{"compound": "interstitial H in amorphous Ga-Zn-O with an Ga/Zn atomic ratio of 2/1", "system": "168-atom sample no. 1", "method": "HSE06 (relaxed in HSE06) + transition-state theory with r2SCAN prefactors", "remark": "a learned potential made the glass; the activation energy is too high, to judge by measurements", "base-10 logarithm of the defect diffusivity in cm²/s at 100 °C in the +1 charge state": -16.1, "base-10 logarithm of the defect diffusivity in cm²/s at 200 °C in the +1 charge state": -12.9}